| Crystal | Symmetry | Case | Theory | Formation energy per atom [eV per atom] |
|---|---|---|---|---|
| Sr2CuO2Br2 | I4/mmm | - | r²SCAN | -2.19 |
| RhTe6Br3 | R-3c, #167 | no spin | GGA-PBE | -0.32 |
| Th2OsTe2 | P-3m1, #164 | - | GGA-PBE | -0.67 |
| Rb2CrO3 | Pbcn, #60 | - | r2SCAN+U | -1.99 |
| BaZr6S8 | R-3 | - | GGA-PBE | -1.51 |
| Na3MnGaO3F2 | P3m1 | - | r2SCAN+U | -2.39 |
| tin hexathiohypodiphosphate (Sn2P2S6) | C2/c, #15 | - | r2SCAN+rVV10 | -0.41 |
| aluminium metaborate (AlB3O6) | P6_3/mmc, #194 | - | GGA-PBE | -2.50 |